Mn2PdNi3 (P2/m) | DFT-PBEsol | calculated band gap E_g 0.0 eV
cubic intermetallic TiRuRhIn (F-43m) | HSE03 | calculated band gap E_g 0.0 eV
hexagonal vanadium oxide (VO) (P-62m) | PBEsol+DMFT | calculated band gap E_g 0.0 eV
tetragonal intermetallic Nb5Co2 (I4/mmm) | HSEsol | calculated band gap E_g 0.0 eV